Computed values

Formula, System, Method, Remark, Lower limit of log_10[R_uptake(Mo(110))/R_uptake(SiOCH)] at 150 °C, Upper limit of log10 of the uptake rate on Mo(110) over that on SiOCH at 150 °C
"bare Mo(110) versus methylated amorphous SiO2 (a model of SiOCH), with 2.8 Si-CH3 and 1.4 OH per nm²", "initial uptake of bis(ethylcyclopentadienyl)ruthenium after the inhibitor acetic acid (100 Pa; a layer with a one-molecule gap in each cell wherever it stays, which leaves SiOCH with none), precursor at 10 Pa", transition-state theory on r2SCAN+rVV10 (no better than guessing on published processes), "this method missed its lab check on sticking probabilities; first steps on ideal surfaces, not a film's selectivity; one patch of a glass that a learned potential made; the limits are for a further step that takes 1 s or no time; the slab may have a lower form; this approach missed its lab check on selectivity; uptake on SiOCH may be too high", 18.3, 22.2